r2SCAN meta-GGA gives TiNi3 [P63/mmc, no. 194] a small-sphere absorption in water over the 400–700 nm range of 7.9 μm²/μm³ and a small-sphere absorption in water over the 700–1350 nm range of 2.2 μm²/μm³. r2SCAN+rVV10 predicts that ZnGaSb2 [I-42d, no. 122] has a small-sphere absorption in water over the 400–700 nm range of 11 μm²/μm³ and a small-sphere absorption in water over the 700–1350 nm range of 19 μm²/μm³. r2SCAN meta-GGA gives Sr3Pd3Ga2 [Cmcm] a small-sphere absorption in water over the 400–700 nm range of 29 μm²/μm³ and a small-sphere absorption in water over the 700–1350 nm range of 5.3 μm²/μm³. r2SCAN meta-GGA predicts that YMnRh2 [Fm-3m, no. 225] has a small-sphere absorption in water over the 400–700 nm range of 17 μm²/μm³ and a small-sphere absorption in water over the 700–1350 nm range of 4.8 μm²/μm³.